1. InGaZnO4 quenched into the amorphous state at 3 K ps⁻¹, O atom (of a hydroxyl; neighbours Zn at 1.97 Å (which has 4 O), Zn at 2.05 Å (4 O), In at 2.23 Å (6 O); H at 0.988 Å; 0.99 Å from the defect) at interstitial H (charge +1; as a hydroxyl; nearest metals In at 2.3 Å, Zn at 2.4 Å, Zn at 2.4 Å, Ga at 2.7 Å and In at 2.8 Å): r2SCAN (remark: such values missed their lab check; a learned potential made the glass; includes a lasting rearrangement of the glass) quadrupole coupling C_Q of ¹⁷O -4.45 MHz, field-gradient asymmetry η 0.18
2. a-SiO2 with an OH site density of 4.1 sites/nm², reaction OH* + OctPO3H2 → C8H18O3P* + H2O (OctPO3H2 = octylphosphonic acid), 10 Pa gas pressure, 2.90 nm² cell: transition-state theory on HSE06-D3(BJ)//r2SCAN+rVV10 (remark: r2SCAN+rVV10 missed its lab check on sticking probabilities; one patch of a glass that a learned potential made; the slab has a lower form; with estimated vibrations) Arrhenius activation energy of the reaction from the adsorbed state (250 °C) 1.06 eV, log10 of the rate constant of the reaction from the adsorbed state in s⁻¹ (250 °C) 1.6, log10 of the reverse rate constant in s⁻¹ (250 °C) 7.2, log10 of the reaction probability per collision (250 °C) -2.0